Compound & Symmetry & System & expt. & Theory & Remark & Result \\
\hline
HfZrBiSb & P-3m1 & (11-20) surface, 8.2 Å film & - & DFT-LDA & - & electronic DOS in a window of about ±0.2 eV centered on the Fermi energy 0.757 states/eV per atom \\
Sn$_2$Si$_5$ & No. 1 & substitutional phosphorus impurity at the silicon site ($\mathrm{P_{Si}}$) (site 7 of 10), substituted fraction x = 1/20 & - & MGGAC & - & electronic DOS in a window of about ±0.4 eV centered on the Fermi energy 0.160 states/eV per atom \\
BeCdSe$_2$ & No. 115 & - & - & r²SCAN & - & unit cell dimension a 3.912 Å; lattice parameter c 5.873 Å \\
KOsF$_6$ & No. 148 & (11-20) surface, d$_{slab}$ = 7.5 Å & - & GGA-PBEsol & - & ionization potential 7.10 eV \\
LaScGa$_2$ & No. 225 & - & - & GGA-PBEsol & without LO-TO splitting & highest optical phonon frequency at Γ 170 cm^-1 \\
RhIn$_2$ & No. 225 & (110) surface, d$_{slab}$ = 11.1 Å & - & r²SCAN & - & surface energy σ 1.02 J/m2 \\
CoNiAs & No. 216 & - & - & GGA-PBEsol & - & electronic DOS in a window of about ±0.4 eV centered on the Fermi energy 0.716 states/eV per atom \\
MgVO$_3$ & No. 63 & substitutional ruthenium impurity at the vanadium site ($\mathrm{Ru_{V}}$), substituted fraction x = 1/6 & - & LC-ωPBE & - & calculated widest gap in the density of states around E$_F$ 8.980 eV; calculated electronic gap between occupied and empty levels 8.980 eV; total magnetization of the cell 7 μB; largest on-site spin moment 1.073 μB \\
LaUAs$_2$ & No. 123 & - & - & PBEsol+SOC & - & electronic DOS in a window of about ±0.2 eV centered on the Fermi energy 1.639 states/eV per atom; largest on-site spin moment 1.839 μB; maximum magnitude of the site-projected orbital moment 3.275 μB \\
InBi & No. 59 & - & - & HSE & - & calculated E$_g$ 0.00 eV \\
RuRh$_4$ & No. 166 & (10-11) surface, d$_{slab}$ = 6.9 Å & - & GGA-PBEsol & - & electronic DOS in a window of about ±0.2 eV centered on the Fermi energy 1.451 states/eV per atom \\
ordered Mg$_{0.125}$Zn$_{0.875}$O & No. 160 & substitutional cobalt impurity at the zinc site ($\mathrm{Co_{Zn}}$) (site 4 of 7), substituted fraction x = 1/21 & - & EV93 & - & total magnetization of the cell 3.023 μB; largest on-site spin moment 2.530 μB \\
NaCuZnSnS$_4$ & No. 82 & - & - & r²SCAN & - & bulk modulus K 58 GPa \\
Nb$_3$S$_4$ & No. 176 & - & band gap 0 eV (a metal, no gap) & rMS-RPBEl & - & calculated E$_g$ 0.00 eV \\
ZrRuCoGa & F-43m & (110) surface, 8.6 Å film & - & HSE & - & electronic DOS in a window of about ±0.2 eV centered on the Fermi energy 0.320 states/eV per atom \\
Sc5GaN6 & Pmmm & neutral Sc vacancy (site 2 of 3), 48-atom cell & - & r²SCAN-L & doubtful: the moment doesn't fit the electron count, so bands are partly filled on this k-mesh & total magnetization of the cell 1.139 μB; largest on-site spin moment 0.152 μB \\
BeAs$_2$ & No. 14 & (100) surface, d$_{slab}$ = 8.4 Å & - & optB86b-vdW & doubtful: it includes the strain energy of another functional's geometry & surface energy σ 0.72 J/m2 \\
BaSi2 & P4332 & Nb substituting for Si, 1 in 16 & undoped BaSi2 (orthorhombic BaSi2 type, Pnma): band gap 1.3 eV (300 K, indirect) & r²SCANh & - & calculated widest gap in the density of states around E$_F$ 0.805 eV; calculated electronic gap between occupied and empty levels 0.805 eV; total magnetization of the cell 3 μB; largest on-site spin moment 1.692 μB \\
CsRbNbCl$_4$Br$_2$ & No. 119 & - & - & GGA-PBEsol & - & bulk modulus K 13 GPa \\
Sr$_3$AsClBr$_2$ & No. 123 & neutral antisite chlorine on the bromine sublattice ($\mathrm{Cl_{Br}}$), 28-atom supercell & - & HSE & - & calculated widest gap in the density of states around E$_F$ 2.325 eV; calculated electronic gap between occupied and empty levels 2.325 eV \\
In$_5$P$_3$S$_3$ & No. 6 & substitutional lead impurity at the indium site ($\mathrm{Pb_{In}}$) (next to 1 P and 3 S), substituted fraction x = 1/15 & - & DFT-LDA & doubtful: it includes the strain energy of another functional's geometry & substitution energy 1.45 eV \\
Bi$_2$AsTe & No. 166 & - & - & DFT-LDA & doubtful & electronic DOS in a window of about ±0.2 eV centered on the Fermi energy 0.626 states/eV per atom; avg. Fermi velocity v$_F$ 8.917 10⁵ m/s \\
Ba2HfSe4 & P21/m & neutral Se vacancy (site 1 of 3), 28-atom cell, from the pure elements & - & GGA-PBEsol & - & energy of formation 4.33 eV \\
lithium azide (LiN3) & C2/m & (010) surface, 6.6 Å film & - & optB86b-vdW & - & electron affinity (EA) 1.87 eV \\
stannite Cu$_2$ZnSnSe$_4$ & - & substitutional silicon impurity at the tin site ($\mathrm{Si_{Sn}}$), substituted fraction x = 1/4 & undoped Cu2ZnSnSe4 (I-4): band gap 1.0 eV (direct) & PBE0 & - & calculated widest gap in the density of states around E$_F$ 1.452 eV; calculated electronic gap between occupied and empty levels 1.452 eV \\
SrCuGe & P-6m2 & (11-20) surface, 10.4 Å film & - & HSE & - & work function φ 3.35 eV \\
Cs$_2$AgVS$_4$ & No. 70 & substitutional tin impurity at the vanadium site ($\mathrm{Sn_{V}}$), 16.7% Sn-doped & - & GGA-PBEsol & - & total magnetization of the cell 0.966 μB; largest on-site spin moment 0.068 μB \\
MgPd2Zn & Immm & - & - & r²SCAN & - & electronic DOS in a window of about ±0.4 eV centered on the Fermi energy 0.237 states/eV per atom; G$_{Hill}$ 52.33 GPa; modulus of elasticity (Hill average) 138.5 GPa; ν$_{VRH}$ 0.323; longitudinal wave velocity of the polycrystalline aggregate 4.835 km s⁻¹; transverse wave speed c$_T$ in a polycrystalline solid 2.473 km s⁻¹ \\
RuRh$_3$Al$_4$ & No. 47 & neutral ruthenium vacancy ($\mathrm{V_{Ru}}$), 32-atom supercell & - & GGA-PBEsol & - & electronic DOS in a window of about ±0.4 eV centered on the Fermi energy 0.262 states/eV per atom \\
Pt5Se9Te & P3m1 & neutral Te interstitial, 45-atom cell, from the pure elements & - & HSE06+D3(BJ) & doubtful: it includes the strain energy of another functional's geometry & energy of formation 0.97 eV \\
YNiAu & No. 14 & (001) surface, d$_{slab}$ = 3.4 Å & - & GGA-PBEsol & - & work function φ 3.61 eV \\
Pd$_{14}$CuBi & No. 38 & neutral antisite bismuth on the palladium sublattice ($\mathrm{Bi_{Pd}}$) (site 7 of 7), 32-atom supercell & - & r²SCAN+SOC & - & electronic DOS in a window of about ±0.4 eV centered on the Fermi energy 1.109 states/eV per atom \\